Calculated properties

- As substituting for Si at the Σ9 (221)[1-10] symmetric tilt grain boundary in fluorite CoSi2, solute replacing Si at 2.0 Å from the GB plane, coverage of 1 atom per 1.27 nm²: r2SCAN (remark: not checked against measurements) segregation energy from a substitutional site in bulk CoSi2 (negative if bound) -0.20 eV
- atom of tungsten in place of silicon at the coincidence boundary between the Si-terminated (111) face of CoSi2 and (0001)-oriented β-Si3N4, substitution at the most open Si site, coverage one solute per 0.49 nm², 4 and 1 surface cells matched, relative rotation 0°, Si3N4 strained -1.2% and -1.2%: r2SCAN (remark: not checked against measurements; an idealized interface, with no sites tried inside the Si3N4) segregation energy from a substitutional site in bulk CoSi2 (negative if bound) -0.13 eV
- Cu incorporated on the Si sublattice where Si-terminated CoSi2(111) meets Ta-terminated WC-type TaN(0001) in a coincidence lattice, one solute per 0.86 nm² of interface, lattice-matched at 7:12 surface cells with a 10.9° twist, mismatch strain of -2.2% and -2.2% taken up by TaN: r2SCAN (remark: not checked against measurements; an idealized interface, with no sites tried inside the TaN) segregation energy from a substitutional site in bulk CoSi2 (negative if bound) (most stable site) -0.73 eV